(01-12) MgBeBN surface (space group #164) by r2SCAN → surface energy γ 1.50 J/m2
ZnCo2O4 (space group P2/m), (10-2) surface, no spin by r2SCAN → surface energy γ 1.35 J/m2
platinum hafnium oxide (Pt2Hf3O10) (space group #12), (40-1) surface by r2SCAN → surface energy γ 1.31 J/m2
lanthanum iridium boride (LaIr2B2) (space group #70), (010) surface by r2SCAN → surface energy γ 1.61 J/m2
Ta3Re (space group Immm), (110) surface by r2SCAN → surface energy γ 3.30 J/m2
iron cobalt phosphide (Fe2CoP6) (space group #2), (10-3) surface, without spin polarization by r2SCAN (remark: may be polar) → surface energy γ 1.86 J/m2
indium molybdenum oxide (InMoO3) (space group #161), (11-20) surface by r2SCAN+U → surface energy γ 1.66 J/m2
zirconium sulfide (Zr9S) (space group #70), (001) surface by r2SCAN → surface energy γ 1.45 J/m2